DFT results

[DFT-PBEsol] VIr2 [I41/amd], (101) surface, 3.7 Å film: density of states within about 0.2 eV of the Fermi level = 0.866 states/eV per atom, largest spin moment on one atom = 0.000 μB
[DFT (LDA)] Mg3Ir2Cu(100) slab [Cmmm, No. 65], 8.6 Å thick: density of states within about 0.2 eV of the Fermi level = 0.426 states/eV per atom